With r2SCAN, we obtain for CsCu2Cl3 (Cmcm) a ΔEf of -1.17 eV per atom. Calculations on Tl3PS4 (R3m) with r2SCAN+rVV10 yield a ΔEf of -0.50 eV per atom. With r2SCAN, we obtain for BaTi2O5 (C2/m) a ΔEf of -3.39 eV per atom. With r2SCAN+rVV10, we obtain for Na2InRhF8 (P-1) a ΔEf of -2.58 eV per atom. Calculations on KLaBi2O6 (R3) with r2SCAN yield a ΔEf of -1.86 eV per atom. With r2SCAN, we obtain for AgTcO3 (Pm-3m) a ΔEf of -1.09 eV per atom. Calculations on Ce2RuN3 (Immm) with r2SCAN yield a ΔEf of -1.31 eV per atom. Calculations on TmZn3 (Pnma) with r2SCAN yield a ΔEf of -0.41 eV per atom. Calculations on Y2MgPd2 (P4/mbm) with PBEsol yield a ΔEf of -0.76 eV per atom. Calculations on YFe2Al2 (I4/mmm) with r2SCAN yield a ΔEf of -0.12 eV per atom. Calculations on RbGeCl2F (P21/m) with r2SCAN+rVV10 yield a ΔEf of -1.89 eV per atom. With r2SCAN+rVV10, we obtain for NaScO2 (Cmme) a ΔEf of -3.14 eV per atom. With r2SCAN, we obtain for SrAg2 (Imma) a ΔEf of -0.29 eV per atom. With r2SCAN+rVV10, we obtain for Zn3F7 (Cmmm) a ΔEf of -2.30 eV per atom. With r2SCAN, we obtain for K2PbF6 (P-3m1) a ΔEf of -2.62 eV per atom. With r2SCAN, we obtain for CaGa2Br5Cl (P212121) a ΔEf of -1.41 eV per atom. With PBEsol, we obtain for Mg2Pd2Sn (R-3m) a ΔEf of -0.58 eV per atom. Calculations on Na2InBr3 (Immm) with vdW-DF-cx yield a ΔEf of -1.26 eV per atom. With r2SCAN, we obtain for Y4ScSi3 (P-31m) a ΔEf of -0.79 eV per atom. Calculations on TaIrGe (Pnma) with r2SCAN yield a ΔEf of -0.49 eV per atom. With r2SCAN, we obtain for Ti2SeS2 (C2/m) a ΔEf of -1.51 eV per atom. Calculations on Tl3(TeO3)F (R3m) with r2SCAN yield a ΔEf of -1.18 eV per atom. With r2SCAN, we obtain for Gd3B2N3 (Cmmm) a ΔEf of -1.45 eV per atom. Calculations on CsCu2SCl (R-3m) with HSE06 yield a ΔEf of -0.98 eV per atom. Calculations on Zr5Ir3H (P63/mcm) with r2SCAN yield a ΔEf of -0.80 eV per atom. With r2SCAN, we obtain for platinum difluoride (PtF2) (P42/mnm) a ΔEf of -0.96 eV per atom. With r2SCAN, we obtain for CaBiTe2 (R-3m) a ΔEf of -0.78 eV per atom. With r2SCAN+rVV10, we obtain for Cs3GeI3Br2 (Cmcm) a ΔEf of -1.42 eV per atom. Calculations on BaZnAsF (P4/nmm) with r2SCAN yield a ΔEf of -2.12 eV per atom. With r2SCAN, we obtain for Y2PaC2H3 (R-3m) a ΔEf of -0.69 eV per atom. Calculations on PtAsP (P213) with r2SCAN yield a ΔEf of -0.68 eV per atom. With r2SCAN+rVV10, we obtain for Cs2SnSb2 (Ibam) a ΔEf of -0.52 eV per atom.